DFT results

compound, symmetry, system, expt., method, remark, result
HfTiW2O8, P1, -, -, DFT (PBEsol), -, formation energy per atom -2.55 eV atom⁻¹
L10 NiFe, "P4/mmm, no. 123", "(110) face, d_slab = 5.2 Å", -, r2SCAN meta-GGA, "doubtful: the k-mesh, or the interpolation on it, may be too coarse", net magnetization 1.87 μB per atom
TiSiO4, "Cmmm, no. 65", "(010) face, d_slab = 9.4 Å", -, r2SCAN meta-GGA, -, EA 6.67 eV
Sn3SiC4, "P-43m, no. 215", -, -, DFT (PBE), -, orientationally averaged effective hole mass (harmonic average) 0.512 m_0; VRH shear modulus G 99.89 GPa; E_VRH 242.8 GPa; largest normal-mode wavenumber at the simulation cell's Brillouin-zone center 670.6 cm^-1; excess enthalpy over a mechanical mixture of F-43m SiC and F-43m SnC 68.53 meV per atom; Poisson's ratio ν_H in the Hill approximation 0.215
Al2NP, "R3m, no. 160", -, -, RPBE, doubtful: it includes the strain energy of another functional's geometry, formation energy per atom -0.56 eV atom⁻¹
chalcopyrite AgGaS2, "I-42d, no. 122", "(110) face, d_slab = 4.1 Å", bulk AgGaS2 (I-42d): band gap = 2.7 eV, DFT (PBE), -, theoretical E_g (direct) 2.631 eV
rhombohedral WS2, -, "two-dimensional crystal, thickness 1 layer", -, PET-OMat-S+D3(BJ) (machine-learned potential), -, formation energy per atom -0.86 eV atom⁻¹
CaZrS3, Pnma, -, -, DFT-LDA, doubtful: it includes the strain energy of another functional's geometry, formation energy per atom -1.93 eV atom⁻¹
zinc-blende BeS, "F-43m, no. 216", "(110) face, d_slab = 15.5 Å", -, WC, -, EA 2.23 eV
BiSb3Se6, -, sheet, -, DFT (PBEsol), -, VBM depth below vacuum 5.50 eV
MgInAlO4, "R3m, no. 160", "Pb_Al, substitution level 1/4", -, rSCAN, doubtful: it includes the strain energy of another functional's geometry, energy of substitution 7.44 eV
Ag4Br3Cl, Pm-3m, "Pb substituting for Ag (next to 4 Br and 2 Cl), 1 in 16", -, DFT (PBE), doubtful, energy of substitution -0.07 eV
orthorhombic MgSiN2, "Pna21, no. 33", "(100) face, d_slab = 10.6 Å", -, AM05, -, VBM depth below vacuum 4.56 eV
WSeTe, "R3m, no. 160", "two-dimensional crystal, 2L", -, DFT-LDA, -, theoretical E_g (direct) 0.985 eV
HfNbSe4, "P2/m, no. 10", "two-dimensional crystal, 3L", -, PBE+D3(BJ), -, energy of cleavage 0.56 J/m^2
TiIrO4, "P21/c, no. 14", -, -, MACE-MPA-0 (machine-learned potential), -, formation energy per atom -1.86 eV atom⁻¹
4H hexagonal Ag, -, "(0001) face, d_slab = 4.7 Å", Ag (Fm-3m): work function = 4.52 eV, DFT-LDA, doubtful, WF 5.08 eV
CSi7, "Cm, no. 8", -, -, DFT (PBEsol), -, volume per atom 17.2 A^3/atom
Hf2ZrS4Se2, "C2/m, no. 12", "two-dimensional crystal, thickness 1 layer", -, r2SCAN meta-GGA, -, orientationally averaged effective hole mass (harmonic average) 0.241 m_0
K6MnO4, "P63mc, no. 186", "In_Mn, substitution level 1/4", -, RPBE, doubtful: it includes the strain energy of another functional's geometry, energy of substitution 0.54 eV
SnGe2CSi8, "P1, no. 1", -, -, DFT (PBE), -, DOS near E_F (about ±0.4 eV) 0.083 states/eV per atom
Ge2BiSbTe5, "Cm, no. 8", "(010) face, d_slab = 6.1 Å", -, HSE06 hybrid DFT, -, theoretical E_g (direct) 0.893 eV
CoFe, "Cmmm, no. 65", "(010) face, d_slab = 15.9 Å", -, MEAM (force field), -, E_surf 2.20 J/m^2
GeSi2, "C2/m, no. 12", "Ga_Ge, 8.33% Ga-doped", -, DFT (PBE), -, unit-cell edge length a 13.04 Å; cell length b 3.944 Å; lattice constant c 5.561 Å; average of the 4 shortest interatomic distances from the doping site 2.439 Å; atomic volume change ΔΩ/Ω_0 0.126 %